{"compound": "Cl-terminated Si(110)", "system": "reaction GeH4(g) + Cl* → GeH3* + HCl(g) (exchange with a surface group; the two bonds swap partners) at a surface Si atom, surface cell area 1.25 nm²", "method": "transition-state theory on HSE06-D3(BJ)//r²SCAN+rVV10", "remark": "not checked against measurements; includes the strain of a crowded layer", "log10 of the rate of crossing the barrier in s⁻¹ (from the gas at 1 Torr, per free site, 400 °C)": -22.1, "log10 of the rate of crossing the barrier in s⁻¹ (from the gas at 1 Torr, per free site, 600 °C)": -16.4, "log10 of the rate of crossing the barrier in s⁻¹ (from the gas at 1 Torr, per free site, 800 °C)": -12.8, "log10 of the rate of crossing the barrier in s⁻¹ (from the gas at 1 Torr, per free site, 1000 °C)": -10.3, "log10 of the rate constant of crossing the barrier in s⁻¹ (from the adsorbed state, 400 °C)": -14.8}
{"compound": "α-cristobalite SiO2(101) terminated by 4.9 non-geminal single silanol groups per nm²", "system": "reaction O-SiMe3* + H2O2 → O-SiMe2(OMe)* + H2O (oxidant's insertion; following O-H* + SiMe3(NMe2) → O-SiMe3* + HNMe2; the grafted Si is bonded to one O of the surface), surface cell area 1.63 nm²", "method": "transition-state theory on r²SCAN+rVV10", "remark": "not checked against measurements", "log10 of the rate of crossing the barrier in s⁻¹ (from the gas at 1 Torr, per free site, 100 °C)": -7.5, "log10 of the rate of crossing the barrier in s⁻¹ (from the gas at 1 Torr, per free site, 200 °C)": -5.9, "log10 of the rate of crossing the barrier in s⁻¹ (from the gas at 1 Torr, per free site, 300 °C)": -4.9, "log10 of the rate of crossing the barrier in s⁻¹ (from the gas at 1 Torr, per free site, 400 °C)": -4.1, "log10 of the rate constant of crossing the barrier in s⁻¹ (from the adsorbed state, 100 °C)": -5.3, "log10 of the rate constant of crossing the barrier in s⁻¹ (from the adsorbed state, 200 °C)": -1.7}